Q: What does PBEsol on HSE06 geometries give for an N vacancy with added F (charge 0; 2.2 Å into the GaN from the interface at the Ga face (0001) of GaN; nearest its centre are F at 0.0 Å, Ga at 1.9 Å and Ga at 1.9 Å) in a stack of fully strained Al0.25Ga0.75N on (0001) GaN (remark: atoms' shifts narrowly missed their lab check; one small model of the interface; the alloy is an ordered stand-in)?
A: The initial-state Ga 2p binding energy shift due to the defect, for a single atom 3.3 Å from the defect centre is 0.08 eV, the initial-state N 1s binding energy shift due to the defect, for a single atom 3.3 Å from the defect centre is 0.21 eV, the initial-state N 1s binding energy shift due to the defect, for a single atom 3.4 Å from the defect centre is 0.28 eV and the initial-state N 1s binding energy shift due to the defect, for a single atom 3.6 Å from the defect centre is 0.05 eV.

Task: estimate the rev-vdW-DF2 result for splitting of chemisorbed Al(C2H5)F2 into adsorbed Al(C2H5)F and a fluorine adatom on Al-terminated Ni2Al3(10-11) (remark: this method puts whole depositions too far uphill).
Answer: ΔE of reaction with adsorbates at infinite separation 0.38 eV

Task: estimate the optB88-vdW//rev-vdW-DF2 result for the elementary step MoO2Br2* → MoO2Br* + Br* on H-covered Mo(321) with 10.8 preadsorbed H atoms per nm² (surface cell area 1.11 nm²) (remark: the same calculation in rev-vdW-DF2 missed its lab check on clean surfaces' barriers; the layer rearranges into a higher form than its reference, and a lower one may exist; the clean surface's value is doubtful).
Answer: change in transition-state energy from the clean surface, with both energies relative to the gas 1.59 eV

Q: What does BEEF-vdW on rescaled rev-vdW-DF2 geometries give for H in-diffusion at MnP-type RhSi(011) terminated by Si (lattice setting b < a < c, most weakly held atom of the H overlayer at 10.1 × 10¹⁴ atoms/cm² (8 per cell), the remaining atoms left on the surface, initial state the most stable site at depth ≤ 2.15 Å, final state the most stable site at depth 2.15–4.3 Å) (remark: not checked against measurements)?
A: The overall activation barrier Ea (not ZPE-corrected) is 0.52 eV.

Task: estimate the DFT (r2SCAN) result for an In atom (bonded to 5 O; 3.72 Å from the defect) at an O vacancy with one H 2.6 Å away (charge -1; as H on metal; the missing O was bonded to 2 In and 1 Zn; the metals nearest to the vacant site are In at 1.5 Å, In at 1.9 Å, Zn at 3.3 Å, Zn at 3.4 Å and Zn at 3.5 Å) in amorphous InGaZnO4 of low density (5.53 g/cm³) (remark: not checked against measurements; a learned potential made the glass; the structure isn't a minimum in HSE06; metals trap two of the electrons, and in HSE06 such forms are almost never as stable as charge +1; without the cell's charged background, about 0.2 eV higher per unit of positive charge; with the core hole its sign may differ).
Answer: initial-state chemical shift of the In 1s binding energy from its mean in the defect-free film -0.29 eV and change in the atom's initial-state In 1s binding energy on introducing the defect -0.05 eV

Q: What does DFT (r2SCAN) give for interstitial Ti in NiSi2 (space group Fm-3m)?
A: The Bader charge on Ti is 1.08 e, the local magnetic moment on Ti is 0 Bohr magnetons, the V_rel is 12.9 Å3, the closest Ti-Si contact is 2.46 Å and the closest Ti-Ni contact is 2.79 Å.

Task: estimate the hybrid DFT (HSE06) result for Hg on Ga's site in beta-Ga2O3 (space group C2/m) (charge +1, spin 1, on the Ga site with 6 O at a mean 2.00 Å, about Cs symmetry, nucleus: Hg with 6 O at 2.09 to 2.20 Å, part of the defect and with the most spin).
Answer: integrated spin magnetization in the atom's Voronoi volume 0.410 electrons, site-projected net spin of s character (PAW sphere) -0.049 electrons, local p-channel spin population (PAW-sphere projection) -0.040 electrons and d-orbital spin population in the atom's PAW sphere 0.469 electrons

Task: estimate the r2SCAN on HSE06 geometries result for Ti on Hf's site next to interstitial F in monoclinic HfO2 (space group P21/c) (charge -2, spin 1/2, about C1 symmetry, nucleus: Ti with 7 O at 1.97 to 2.39 Å, part of the defect and with the most spin).
Answer: integrated spin magnetization in the atom's Voronoi volume 0.880 electrons

Task: estimate the HISS result for nitrogen on the oxygen site near the interface of a-Al2O3 on a-InGaZnO4 (2.7 Å from interface 2 in a-InGaZnO4, coordinated by 1 Ga, 2 In and 1 Zn) (remark: one site in one model; a metastable level in HSE06; a nearby site is lower; a lower state of another sort isn't counted; includes a wider rearrangement of the stack; an unsure charge correction; the same calculation in HSE06 missed its lab check).
Answer: Et − Ev (+3/+2), a-InGaZnO4 1.80 eV

Task: estimate the rev-vdW-DF2 result for the band of the C-C stretch of CH bonded to two C and Ru (the lower in wavenumber of 2 such; one mode per cell) at the reacting site after the step RuCp2 → Ru(C5H5)* + C5H5* on bare Al(111) (1.1 nm² cell) (remark: not checked against measurements; the product may have lower forms).
Answer: IR band intensity per simulation cell (electric field along the surface normal) 2.9 km/mol

Q: What does LAK on r2SCAN geometries give for a Ga atom (bonded to 4 O at 1.82 to 1.88 Å) in amorphous In-Ga-Zn-O (In:Ga:Zn = 4:1:1) (quenched structure 7, no defects) (remark: such values missed their lab check; a learned potential made the glass)?
A: The ⁷¹Ga quadrupolar coupling constant C_Q is 11.5 MHz.

Q: What does r2SCAN with a full core hole give for an O atom (neighbours Zn at 1.96 Å (which has 4 O), In at 2.11 Å (5 O), In at 2.23 Å (6 O), In at 2.46 Å (5 O); 2.14 Å from the defect) at an O vacancy (charge +2; the missing O was bonded to 2 In and 1 Ga; nearest metals In at 1.7 Å, Ga at 2.1 Å, In at 2.5 Å, Ga at 2.8 Å and Zn at 3.0 Å) in amorphous In-Ga-Zn-O (In:Ga:Zn = 2:3:1) (broadening width 1 eV, energies corrected to reproduce the experimental peak in ZnO) (remark: not checked against measurements; a learned potential made the glass; includes a lasting rearrangement of the glass)?
A: The O K-edge absorption intensity at the top of peak 1 of 2 (as a cross section) is 1.26 Mb and the maximum cross-section σ_max of O K-edge absorption peak 2 of 2 is 0.77 Mb.

Task: estimate the DFT (r2SCAN) result for the P_In–P_In center in zinc-blende indium monophosphide (space group F-43m, #216) (charge -2, C1 symmetry, local vibrational mode: the highest of 10 found about its light atoms, shared by the defect's P and P) (remark: further local modes may be missing).
Answer: harmonic wavenumber ν̃ 492 1/cm and harmonic vibrational frequency (64-site supercell, single k-point) 496 1/cm

Task: estimate the DFT (r2SCAN) result for Gd-doped antipolar orthorhombic Pbca Hf0.5Zr0.5O2 with 6.25% Gd on the cation sites and 1.56% charge-compensating O vacancies on the O sites (film constrained in plane to the (001) net of the polar phase, biaxially strained by +2%, own lowest-energy orientation, alloy modeled by one Hf15Zr15Gd2O63 SQS) (remark: not checked against measurements).
Answer: film energy relative to the polar orthorhombic phase (Pca2_1) film -15.1 meV per formula unit

Task: estimate the rev-vdW-DF2 result for a bilayer of SnSSe (S-Sn-Se from the bottom) on SnSe2 in AbC BcA stacking (sites lettered from the bottom, anions in capitals, strained to a common lattice) (remark: not checked against measurements; sensitive to the choice of valence shells).
Answer: stacking energy relative to AbC AbC 33.18 meV per unit cell and interlayer gap Δz between the interfacial atomic planes 3.063 Å

Q: What does HSE06 on r2SCAN geometries give for a Ga atom (neighbours O at 1.84, 1.92 and 2.02 Å; H at 1.58 Å; nearest metal Ga at 2.89 Å; 1.58 Å from the defect) at an O vacancy holding one H (charge -1; as H on metal; the missing O was bonded to 3 Ga; nearest metals Ga at 2.0 Å, Ga at 2.2 Å, Ga at 2.2 Å, Ga at 3.4 Å and In at 3.5 Å) in amorphous ternary oxide containing indium and gallium in a mole ratio of 1 to 5 (remark: such values missed their lab check; a learned potential made the glass; it may ionize in a larger cell; metals trap two of the electrons, and in HSE06 such forms are almost never as stable as charge +1)?
A: The ⁷¹Ga quadrupolar coupling constant C_Q is 25.7 MHz and the quadrupolar asymmetry parameter ηQ is 0.42.

Q: What does LAK on r2SCAN geometries give for a Zn atom (bonded to 4 O at 1.84 to 2.32 Å) in amorphous ternary oxide containing gallium and zinc in a mole ratio of 1 to 2 (quenched structure 3, no defects) (remark: such values missed their lab check; a learned potential made the glass; the sign means little, as η is near 1)?
A: The ⁶⁷Zn C_Q is 38.2 MHz.

Q: What does hybrid DFT (HSE06) give for Pd_Si in β-trisilicon tetranitride (space group P6_3/m, #176) (charge -1, spin 3/2, about Cs symmetry, nucleus: N with 3 Si at 1.72 to 1.73 Å, 4.49 Å from the atom with the most spin) (remark: the ground state is unsure)?
A: The local p-channel spin population (PAW-sphere projection) is 0.016 electrons.

Q: What does PBEsol (partly with r2SCAN force constants) + T-matrix give for Cu_i in diamond cubic elemental silicon (space group Fd-3m, #227) (net charge +1 e) (remark: not checked against measurements)?
A: The lowest-lying phonon scattering resonance frequency, phase-shift derived, sharp or broad is 1.8 THz.

Q: What does ωB97M-V/SMD//B3LYP-D4 give for HF/HCl-induced Si–N scission in Si(CH3)(OH)2-NHSiH3 (a cluster mimicking SiCN) in aqueous medium (extra explicit H2O: 3, etchant: 1 M and preassociated, path: direct, adduct-free, not the lowest found) (remark: this method missed its lab check; ωB97M-V's Si-N barriers are far below those from measured etch rates)?
A: The maximum Gibbs energy rise from the reactants or any minimum to a later transition state at 25 °C is 23.5 kJ mol⁻¹.

Task: estimate the RPBE on r2SCAN geometries result for Be at an Ti site in a-Ti47N33O20 (site average) (remark: not checked against measurements; a learned potential made the glass).
Answer: substitution energy with bulk Be and bulk Ti as reference states 1.55 eV

Task: estimate the PBEsol at r2SCAN's lattice result for the Si_C–B_C center in cubic diamond (carbon) (q = +1, C3v).
Answer: ⟨d(B–C)⟩ over 3 C neighbors of the defect B 1.528 Å

Task: estimate the PBEsol ΔSCF on r2SCAN+rVV10 geometries result for a Ga atom (in C2H6Ga; bonded to 2 C, and to 2 O of the surface) of the adsorbed product of the step O-H* + GaMe3 → O-GaMe2* + CH4 on hydroxylated monoclinic ZrO2(-111) surface (4.5 bridging OH/nm²) (adsorbed at a surface density of 0.75 × 10¹⁴ per cm²) (remark: not checked against measurements; the product may have lower forms).
Answer: Ga 2p3/2 core-level shift with respect to Ga bound to 3 C in gaseous Ga(CH3)3 -1.88 eV

Task: estimate the r2SCAN+rVV10 result for a Fe monomer at a close-packed step on V(110) (remark: the adatom is metastable, as it's lower once it enters or rearranges the surface; functionals disagree on its spin).
Answer: energy change for attachment to the step from the lower terrace, relative to the terrace site -0.478 eV

Task: estimate the r2SCAN+rVV10 result for a B atom (in BCl2; bonded to 2 Cl, and to 2 O of the surface) of reacted BCl3 (split into BCl2 (on O) and Cl (on Al)) on α-Al2O3(0001) after hydroxylation, with 5.1 OH/nm² in terminal and 5.1 OH/nm² in bridging positions (adsorbed at a surface density of 0.73 × 10¹⁴ per cm²) (remark: other products may be lower).
Answer: minimum B–Cl bond length 1.81 Å, B-Cl bond length (max) 1.85 Å, B–O bond length to the surface 1.50 Å and height above the topmost non-hydrogen atom of the adsorbate-free surface 0.9 Å

Task: estimate the DLPNO-CCSD(T)/CBS//B3LYP-D4 plus ωB97M-V/SMD solvation result for the process HCl + Mo(O)2(OH)(NHMo(O)2(OH)) → Mo(O)2(OH)(NH2) + Mo(O)2Cl(OH) in the aqueous phase (1 molar in pure water, molecules treated as undissociated, explicit solvent omitted) (remark: checked against only a few measurements).
Answer: ΔG at 25 °C -91.7 kJ mol⁻¹

Q: What does rev-vdW-DF2 on r2SCAN+rVV10 geometries give for one triplet O2 molecule in Nb2O5 with an amorphous structure (at the bottleneck of one simulation cell, centered 1.9 Å from the nearest atom of the unperturbed glass, shortest guest–host contact O···O 2.32 Å) (remark: not checked against measurements; a learned potential made the glass; the search can miss sites where the gas takes an electron or reacts; what the saddle joins is unconfirmed; the top is approximate, as no saddle converged)?
A: The permeation barrier (highest point on the lowest-barrier path through the glass, relative to the free gas) is 2.09 eV and the migration barrier from the lowest-energy site to the highest saddle point on the most favorable path through the glass is 2.05 eV.

Task: estimate the binary-encounter-Bethe (BEB) theory on G0W0 levels//ωB97X-D3(BJ) result for gaseous BH(NEt2) (name: (diethylamido)hydridoboron) (remark: not checked against measurements).
Answer: total electron ionization cross section at 8 eV 0.0509 Å², total electron ionization cross section at 10 eV 0.372 Å², total electron ionization cross section at 12 eV 0.878 Å², total electron ionization cross section at 15 eV 2.27 Å², total electron ionization cross section at 20 eV 5.89 Å² and total electron ionization cross section at 30 eV 11.2 Å²

Task: estimate the DFT (r2SCAN) result for an isolated [0001] nanowire with a diameter of 1.24 nm, made of Pd2Si (dipalladium silicide) (space group P-62m, #189) (periodic Pd20Si10 cell of 30 atoms, current parallel to the wire at 300 K, weighted by atomic-sphere projections).
Answer: proportion of the total ballistic conductance G_bal on atoms with reduced coordination 65.0 %

Q: What does DFT (r2SCAN) give for the Hf_Al–B_Al center in w-aluminium nitride (most favourable atomic arrangement for each defect charge) (remark: not checked against measurements)?
A: The relaxation volume (charge state +1, electron reservoir at the VBM) is -2.3 Å3, the trace of the relaxation volume tensor for q = +1, EF at the CBM is 4.4 Å3, the strain derivative of the defect formation energy, dE_f/dε, for biaxial tension in the (001) plane, q = +1, EF at the VBM is 93 meV/%, the rate of change of the formation energy with uniaxial-stress tensile strain along [100], q = +1, Fermi energy at the valence band edge, lowest value over orientations is 21 meV/% and the strain coefficient of the formation energy (tension positive) for uniaxial loading along [100] with free lateral relaxation, most positive over orientations, charge +1, Fermi level at EV is 41 meV/%.

Q: What does r2SCAN on HSE06 geometries give for Mn_Ti in anatase titanium(IV) oxide (space group I4_1/amd, #141) (charge -1, spin 2, about D2d symmetry, nucleus: O with 1 Mn at 1.90 Å and 2 Ti at 1.95 Å, 1.9 Å from the atom with the most spin, mean of 2 alike) (remark: in a test radical the isotropic part was over 25% off the all-electron value)?
A: The ¹⁷O isotropic hyperfine coupling constant is -1.52 MHz and the ¹⁷O anisotropic hfi parameter (A∥ − a)/2 is 2.13 MHz.

Q: What does harmonic transition-state theory on rev-vdW-DF2 give for CH3OH* → CH3O* + H* on Ru(0001) already carrying 5.9 × 10¹⁴ CO/cm² (surface cell area 1.02 nm²) (remark: this method missed its lab check on clean surfaces' barriers)?
A: The log10 of the forward rate constant in s⁻¹ at 200 °C is 4.9, the log10 of the forward rate constant in s⁻¹ at 300 °C is 6.3, the log10 of the forward rate constant in s⁻¹ at 400 °C is 7.3 and the log10 of the reverse rate coefficient in s⁻¹ per surface site at 300 °C, for unit coverages of the reacting species is 0.8.